Calculations on WSi2/Si(110) with r2SCAN with HSE06 band edges (remark: this method failed a lab check: a barrier's change on adding atoms) yield an electron injection barrier of 0.573 eV and a hole injection barrier of 0.546 eV. Experiment gives WSi2 on Si a Schottky barrier for electrons of 0.65 eV (n-type Si, hexagonal WSi2 formed at 450 C, I-V) and a Schottky barrier for holes of 0.44 eV (p-type).
Calculations on a film of hexagonal C(0001) on monoclinic Cu2SiS3(010) with r2SCAN+rVV10 with HSE06 band edges (remark: this method failed a lab check: a barrier's change between two metals on one substrate) yield an electron injection barrier of 0.880 eV and a hole injection barrier of 1.63 eV.
Calculations on a film of hexagonal Hf(10-10) on tetragonal Ba2ZrS4(001) with r2SCAN+rVV10 with HSE06 band edges (remark: this method failed a lab check: a barrier's change between two metals on one substrate) yield an electron injection barrier of -0.974 eV and a hole injection barrier of 2.34 eV.
Calculations on Fm-3m Al(110) on P-3m1 Mg3Nb6O11(10-10) with r2SCAN+rVV10 with HSE06 band edges (remark: this method failed a lab check: a barrier's change between two metals on one substrate) yield an electron injection barrier of 0.439 eV and a hole injection barrier of 0.743 eV.
With r2SCAN+rVV10 with HSE06 band edges, we obtain for a film of tetragonal MoSi2(001) on SiC(110) (F-43m) (remark: this method failed a lab check: a barrier's change between two metals on one substrate) an electron injection barrier of 0.793 eV and a hole injection barrier of 1.43 eV. Experimentally, MoSi2 on SiC (6H) has a Schottky barrier for electrons of 1 eV ((0001) face, n-type, Si-face, as-deposited contact).
Calculations on Pm-3n Mo3Ga(110) on Pnma Sr3GeO(100) with r2SCAN+rVV10 with HSE06 band edges (remark: this method failed a lab check: a barrier's change between two metals on one substrate) yield an electron injection barrier of 0.447 eV and a hole injection barrier of 0.211 eV.
Calculations on a film of cubic Al(100) on orthorhombic La3TaO7(001) with r2SCAN+rVV10 with HSE06 band edges (remark: this method failed a lab check: a barrier's change between two metals on one substrate) yield an electron injection barrier of 1.10 eV and a hole injection barrier of 3.83 eV.
Calculations on Fd-3m LuRh2(110) on F-43m InAs(110) with r2SCAN+rVV10 with HSE06 band edges (remark: this method failed a lab check: a barrier's change between two metals on one substrate) yield an electron injection barrier of -0.281 eV and a hole injection barrier of 0.572 eV.
With r2SCAN+rVV10 with HSE06 band edges, we obtain for a film of cubic Au(110) on rhombohedral KTbS2(10-14) (remark: this method failed a lab check: a barrier's change between two metals on one substrate; 4f levels left out) an electron injection barrier of 1.06 eV and a hole injection barrier of 2.08 eV.
With r2SCAN+rVV10 with HSE06 band edges, we obtain for a film of tetragonal MnPt(110) on hexagonal TlInS2(10-10) (remark: this method failed a lab check: a barrier's change between two metals on one substrate) an electron injection barrier of 0.269 eV and a hole injection barrier of 0.514 eV.
With r2SCAN with HSE06 band edges, we obtain for Mg/ZnTe(110) (remark: this method failed a lab check: a barrier's change between two contacts on one III–V crystal; this method failed a lab check: a barrier's change between two nitrides or other such compounds on Si or Ge) an electron injection barrier of 0.778 eV and a hole injection barrier of 1.18 eV.
Calculations on a film of hexagonal Ti5Si3(0001) on cubic GaP(111)B with r2SCAN+rVV10 with HSE06 band edges (remark: this method failed a lab check: a barrier's change between two metals on one substrate) yield an electron injection barrier of 1.26 eV and a hole injection barrier of 0.952 eV.
Calculations on a film of hexagonal Re(10-10) on monoclinic ZrO2(110) with r2SCAN+rVV10 with HSE06 band edges (remark: this method failed a lab check: a barrier's change between two metals on one substrate) yield an electron injection barrier of 1.63 eV and a hole injection barrier of 3.58 eV.
Calculations on a film of cubic Ag(100) on tetragonal Sr2TiO4(001) with r2SCAN+rVV10 with HSE06 band edges (remark: this method failed a lab check: a barrier's change between two metals on one substrate) yield an electron injection barrier of 1.10 eV and a hole injection barrier of 2.43 eV.
With r2SCAN+rVV10 with HSE06 band edges, we obtain for a film of hexagonal Mg(10-10) on orthorhombic FeSi2(110) (remark: this method failed a lab check: a barrier's change between two metals on one substrate) an electron injection barrier of 1.12 eV and a hole injection barrier of 0.500 eV.
With r2SCAN with hybrid band edges, we obtain for a-Hf0.9Mg0.1O1.9 in contact with 4H-SiC (remark: a learned potential made the glass; this method failed a lab check: barrier for electrons) a conduction band offset (Hf0.9Mg0.1O1.9 relative to 4H-SiC) of 0.747 eV.
Calculations on a film of orthorhombic NiSi(001) on trigonal GeO2(10-10) with r2SCAN+rVV10 with HSE06 band edges (remark: this method failed a lab check: a barrier's change between two metals on one substrate) yield an electron injection barrier of 1.56 eV and a hole injection barrier of 3.88 eV.
Calculations on a film of rhombohedral Ni3Se2(10-11) on orthorhombic RuSb2(101) with r2SCAN+rVV10 with HSE06 band edges (remark: this method failed a lab check: a barrier's change between two metals on one substrate) yield an electron injection barrier of 0.269 eV and a hole injection barrier of 0.252 eV.
With r2SCAN with HSE06 band edges, we obtain for CoSi2/In2AsP(110) (remark: this method failed a lab check: a barrier's change between two contacts on one III–V crystal; this method failed a lab check: a barrier's change between two nitrides or other such compounds on Si or Ge) an electron injection barrier of -0.232 eV and a hole injection barrier of 0.983 eV.
With r2SCAN+rVV10 with HSE06 band edges, we obtain for a film of orthorhombic Cu2GeTe3(010) on tetragonal GeO2(100) (remark: this method failed a lab check: a barrier's change between two metals on one substrate) an electron injection barrier of -0.116 eV and a hole injection barrier of 3.87 eV.
Calculations on P63/mmc PdTe(10-10) on I4/mmm BaO2(110) with r2SCAN+rVV10 with HSE06 band edges (remark: this method failed a lab check: a barrier's change between two metals on one substrate) yield an electron injection barrier of 2.63 eV and a hole injection barrier of 1.23 eV.
With r2SCAN+rVV10 with HSE06 band edges, we obtain for monolayer GaSe on Ti(0001) (remark: the sheet didn't stay whole; this method failed a lab check: a barrier's change between two contacts, against spectra) an electron injection barrier of 1.58 eV and a hole injection barrier of 1.40 eV.
Calculations on R32 Ni3Se2(01-12) on F-43m GaAs(100), fit 2 with r2SCAN+rVV10 with HSE06 band edges (remark: this method failed a lab check: a barrier's change between two metals on one substrate) yield an electron injection barrier of 0.757 eV and a hole injection barrier of 0.549 eV.
Calculations on a film of cubic HfIr3(111) on hexagonal BaAgSb(0001) with r2SCAN+rVV10 with HSE06 band edges (remark: this method failed a lab check: a barrier's change between two metals on one substrate) yield an electron injection barrier of 0.822 eV and a hole injection barrier of -0.467 eV.